Simulation summary

At the RPBE level, a single Nb atom adsorbed on TiN(111) with a monolayer of NH in the positions the next N layer would occupy (adsorbed without reacting with the surface) (remark: the same calculation in r2SCAN+rVV10 missed its lab check; rests on an intact structure that is metastable against reacting with the surface; an idealized termination) shows a single-atom adsorption strength relative to the gas-phase atom (higher = more strongly bound) of 4.22 eV.

According to r2SCAN+rVV10, a 6-atom Mg cluster on α-cristobalite SiO2(101) with 2.4 OSiMe3 and 2.4 OH per nm² (unreacted with the surface) (remark: this method missed its lab check; may include a change of the surface itself; an atom lies within the surface; rests on an intact structure that is metastable against reacting with the surface; the flat form isn't level) has a total energy difference, heaped or upright configuration minus flat-lying configuration of -0.99 eV.

At the DD-PBE0 on HSE06 geometries level, the tantalum–chlorine complex (Ta_Zr–Cl_O) in monoclinic zirconium dioxide (charge -1, spin 1/2, on the O site with 3 Zr at a mean 2.09 Å, about C1 symmetry, nucleus: O with 3 Zr at 2.04 to 2.15 Å, 3.44 Å from the atom with the most spin) (remark: this charge is never the stable one; the sign means little, as η is near 1) shows a ¹⁷O quadrupolar coupling constant CQ of -0.58 MHz.

At the r2SCAN ΔSCF on r2SCAN+rVV10 geometries level, a Si atom (in Cl3Si; bonded to 3 Cl, and to O of the surface) of the adsorbed product of the step O-H* + SiCl4 → O-SiCl3* + HCl on OH-terminated anatase TiO₂(001) (4.7 terminal OH nm⁻²) (0.78 nm⁻² coverage) (remark: its lab check passed, but had no case like this; the real surface's full reconstruction is left out; the product may have lower forms) shows a Si 2p3/2 core-level binding energy (CLBE, from the surface's pre-adsorption vacuum level, aligned to one measured peak) of 108.75 eV.

According to DD-PBE0 on HSE06 geometries, Sn on Si's site next to interstitial Cu in diamond cubic Si (Fd-3m) (charge 0, spin 1/2, about C2v symmetry, nucleus: Si with 4 Si at 2.36 to 2.38 Å and 1 Cu at 2.77 Å, 2.77 Å from the atom with the most spin) (remark: probably depends on the cell's size; the isotropic part lacks core polarization) has an isotropic part of the ²⁹Si hyperfine tensor of -27.9 MHz and an anisotropic part b of the silicon-29 hyperfine interaction (where A∥ = a + 2b) of -0.24 MHz.

According to r2SCAN with semicore states, an O atom (bonded to 3 In at 2.03 to 2.10 Å) in amorphous In-Ga oxide (In:Ga = 2:1) (defect-free, quenched sample 4) (remark: such values missed their lab check; a learned potential made the glass) has a nuclear quadrupole coupling constant C_Q of ¹⁷O of 4.99 MHz.

According to HSE06, interstitial H near the interfaces of ZrO₂ on an interfacial SiO₂ layer on Si(001) (1.4 Å into amorphous ZrO₂ from interface 3 (the second SiO₂/ZrO₂ interface), bonded to 1 O at charge +1 and to 2 Zr at charge -1) (remark: one site in one model) has a net spin polarization N↑ − N↓ in charge state +1 of 0.00 μ_B, a shortest interatomic distance from the H atom to a bonded neighbour, O, charge state +1 of 0.976 Å and an intrinsic atomic orbital (IAO) partial charge of H in charge state +1 of 0.39 e.

At the r2SCAN ΔSCF on HSE06 geometries level, a Si atom (bonded to 1 N at 1.71 Å and 3 Si at 2.30 to 2.39 Å; bonded to the added N; 0.8 Å into the Si from the interface) at a Si dangling bond (backed by three Si, a centre of the Pb family) with added NH2 (charge 0; 0.1 Å into the amorphous SiO2 from the interface) in a stack of SiO₂ film on the Si(001) substrate in model 3 (remark: atoms' shifts narrowly missed their lab check; one small model of the interface; the frozen core made Si's shifts 12% too large in test molecules) shows a Si 2p CLS vs. the average BE inside defect-free Si of 0.28 eV.

According to RPBE, Zn at the Σ9 (114)[1-10] symmetric tilt grain boundary in fcc Rh (one solute atom per 1.23 nm²) (remark: only its sign in r2SCAN was checked against measurements; the fracture surfaces are metastable) has an effect of solute on work of separation, per solute atom, Rice-Wang (positive = cohesion-enhancing, negative = embrittling), ground-state solute site on either fracture surface of -0.51 eV.

At the G0W0@r2SCAN + r2SCAN relaxation energies level, a platinum-on-indium substitution (Pt_In) in ordered In₀.₂₅Al₀.₇₅P (P4̄3m) (chemically ordered alloy) (remark: spin-orbit coupling matters here, and is left out; less sure for a partly filled d or f shell; a charge may not be stable; the host's gap may be too narrow; a doubtful quasiparticle; not converged with the cell's size; not checked against measurements) shows a charge-state transition level (+2/+1) referenced to the VBM of 0.28 eV.

At the harmonic transition-state theory on RPBE//rev-vdW-DF2 level, Ni(CH₂CHCH₂)₂* → Ni(CH₂CHCH₂)(CH₂CCH₂)* + H* on the Ni-terminated δ-Ni₂Si(100) surface (b < a < c setting) with 5.7 Cl/nm² preadsorbed (A = 1.05 nm²) (remark: the layer rearranges into a higher form than its reference, and a lower one may exist; DFT didn't follow the whole path; may be too fast, as any rise to the separated fragments isn't counted) shows a log₁₀ of the reaction probability per gas-surface collision at 300 °C, without blocking by the layer of -21.0.

At the PBEsol on HSE06 geometries level, a cadmium-on-aluminum substitution (Cd_Al) in wurtzite aluminum nitride (P6₃mc) (charge +1, spin 1, about C1 symmetry, nucleus: Al with 4 N at 1.87 to 1.89 Å, 1.89 Å from the atom with the most spin, the higher in isotropic coupling's size of 2 such) (remark: the isotropic part lacks core polarization) shows an a_iso(²⁷Al) of -9.69 MHz and an axial part b of the aluminum-27 hyperfine interaction (A∥ = A_iso + 2b) of 0.54 MHz.

At the HISS level, the oxygen–oxygen complex (Oᵢ–Oᵢ) in IGZO (InGaZnO₄) (P2/m) (ordered cation arrangement, net magnetization 1 μB (q = +1), 0 μB (q = 0)) (remark: one charge is never the lowest (negative U); the pair isn't bound at some charges; one vibration describes it poorly; such values missed their lab check) shows a Huang–Rhys factor in charge state +1, starting from the geometry of charge state 0 of 57, an effective vibrational energy ħΩ of the charge +1 state along the +1/0 configuration coordinate of 21 meV, a Huang–Rhys factor in charge state 0, starting from the geometry of charge state +1 of 55, an effective vibrational energy ħΩ of the charge 0 state along the +1/0 configuration coordinate of 35 meV and a PL band width W(0 K) for electron capture by the +1 state of 0.42 eV.

At the r2SCAN+rVV10 level, the TiN/o-Hf₀.₅Zr₀.₅O₂/TiN stack in short circuit ((001)-oriented Pca2_1 film, N-terminated (111) electrodes) (8 cation planes thick, ordered alloy, rock-salt TiN strained to fit the film, abrupt single-domain model, polarization counted from cubic fluorite, with 1 O removed for each outermost cation at its top interface, polarized toward the top interface, at the interface that the polarization points away from) (remark: not checked against measurements; an electrode reconstructed) shows an area-normalised count of contacts from film zirconium to electrode titanium of 3.8 per nm², a minimum distance between Zr in the film and Ti in the electrode of 3.28 Å and an average Zr(film)–Ti(electrode) contact distance of 3.49 Å.

According to RPBE//r2SCAN+rVV10, a neutral Te atom on Si's site in bromine-passivated silicon (001) surface with 2×1 periodicity (surface supercell of 2.36 nm²) (remark: r2SCAN+rVV10 missed its lab check) has an energy of segregation from the ninth to the first atomic layer, with the Br of that site evolved as ½ Br₂ gas, negative when favourable of -0.83 eV.

According to PBEsol on HSE06 geometries, F on C's site next to vanadium (V, which isn't a vacancy) on Si's site in 4H-SiC (P63mc) (4H polytype, charge 0, spin 1, on the hexagonal site of Si and the quasi-cubic site of C, about Cs symmetry, nucleus: C with 3 Si at 1.85 to 1.87 Å and 1 V at 2.01 Å, 2.01 Å from the atom with the most spin, mean of 2 alike) has a ¹³C Fermi contact term a of -11.3 MHz, an axial component b of the carbon-13 hyperfine tensor (A∥ = a + 2b) of 0.59 MHz and a N↑ − N↓ in the atom's Voronoi cell of -0.003 electrons.